We ran hybrid DFT (HSE06) on N replacing O near the interface of an amorphous Al2O3 layer on amorphous InGaZnO4 (1.4 Å from interface 2 in a-Al2O3, coordinated by 3 Al) (remark: one site in one model; a metastable level; not converged with the cell's size; this method missed its lab check) and found that its E_t − E_v (+2/+1), a-InGaZnO4 is 1.22 eV, its E_CBM(a-InGaZnO4) − ε(+2/+1) is 1.41 eV, its E_t − E_v (+2/+1), a-Al2O3 is 1.03 eV and its E_CBM(a-Al2O3) − ε(+2/+1) is 4.40 eV.

We ran HISS on Ga replacing Si near the interface of an amorphous SiO2 layer on amorphous InGaZnO4 (1.8 Å from interface 2 in a-SiO2, coordinated by 4 O) (remark: one site in one model; involves a charge at which the stack's own anions bond to each other; not converged with the cell's size; the same calculation in HSE06 missed its lab check) and found that its E_t − E_v (+1/-1), a-InGaZnO4 is 1.36 eV.

When interstitial O near the interface of amorphous HfO2 on amorphous InGaZnO4 (0.0 Å into the amorphous HfO2 from interface 1, bonded to 2 O at charge +2, bonded to 1 Ga + 1 Hf + 1 Zn at charge -2) is calculated with TASK (remark: one site in one model; one charge is only metastable; the glass itself may hold the carrier; its depth differs with its charge; the same calculation in HSE06 missed its lab check), the E_t − E_v (+2/+1), a-InGaZnO4 is -0.56 eV.